amorphous HfO2 between Ti3AlC(001) electrodes, Al atom (bonded to 1 O at 1.90 Å and 7 Ti at 2.61 to 3.11 Å; 3.2 Å from the defect's centre; in the electrode's outer plane) at Al on Hf's site (2.9 Å into the amorphous HfO2 from the electrode's outer plane) in a stack; PBEsol ΔSCF on r²SCAN geometries (remark: atoms' shifts narrowly missed their lab check; one small model of the interface; includes a wider rearrangement of the stack; the stack's own moments are left out; the frozen core made Al's shifts 12% off in test molecules); ΔEB(Al 2p) relative to the same atom in the defect-free system: 0.79 eV; Al 2p initial-state shift referenced to the same atom without the defect: 0.68 eV; ΔEB^final(Al 2p), screening term only, vs. the same atom without the defect: 0.11 eV